{"formula": "Al4NiSc", "sg": "P21/m, #11", "case": "aluminum-site mercury (4-fold site), 1 in 16", "xc": "LDA", "N(E) within ~0.4 eV of EF [states/eV per atom]": 0.351}
{"formula": "SSe5Sn2Ta", "sg": "P3m1, #156", "case": "tin-site lead (next to 6 Se), 1 in 8", "xc": "optB88-vdW", "N(E) within ~0.4 eV of EF [states/eV per atom]": 0.272}
{"formula": "AgAl3Cu4", "sg": "Pmma, #51", "xc": "r2SCAN", "N(E) within ~0.4 eV of EF [states/eV per atom]": 0.224}
{"formula": "Zr2Cu2Zn", "sg": "P4/mbm", "case": "neutral Zr vacancy, 30-atom cell", "xc": "HSE06", "N(E) within ~0.4 eV of EF [states/eV per atom]": 0.725}
{"formula": "PdPt3Se8", "sg": "R-3, #148", "xc": "PBEsol", "N(E) within ~0.4 eV of EF [states/eV per atom]": 0.586, "GH [GPa]": 34.52, "VRH Young's modulus [GPa]": 94.70, "frequency of the highest optical mode at Γ in the computed cell [cm-1]": 208.4, "E_mix (ref. PdSe2 and PtSe2, both Pbca) [meV atom⁻¹]": -0.660, "isotropic Poisson ratio (VRH)": 0.372}
{"formula": "C4SiTi2W", "sg": "Pm, #6", "case": "neutral carbon vacancy (next to 2 Si and 2 W), 32-atom cell", "xc": "AM05", "N(E) within ~0.4 eV of EF [states/eV per atom]": 0.381}
{"formula": "Pd7SeTe8", "sg": "Cm, #8", "case": "far pair", "xc": "HSE06", "N(E) within ~0.4 eV of EF [states/eV per atom]": 0.463}
{"formula": "BHf3Ni2Rh3", "sg": "P-62m, #189", "case": "neutral boron on the nickel site, 27-atom cell", "xc": "SG4", "N(E) within ~0.4 eV of EF [states/eV per atom]": 0.417}
{"formula": "anti-ThCr2Si2-type BiLa2O2", "case": "oxygen-site nitrogen, 1 in 10", "xc": "HSE06", "N(E) within ~0.4 eV of EF [states/eV per atom]": 0.146}
{"formula": "V2MnOs", "sg": "P4/mmm", "xc": "PBEsol", "N(E) within ~0.4 eV of EF [states/eV per atom]": 0.982}
{"formula": "Ga3PtRu2", "sg": "P4/mmm, #123", "case": "neutral platinum vacancy, 24-atom cell", "xc": "MVS", "N(E) within ~0.4 eV of EF [states/eV per atom]": 0.469}
{"formula": "Ag8Sn", "sg": "I4/mmm, #139", "case": "silver-site lead (next to 10 Ag and 2 Sn), 1 in 24", "xc": "OFR2", "N(E) within ~0.4 eV of EF [states/eV per atom]": 0.277}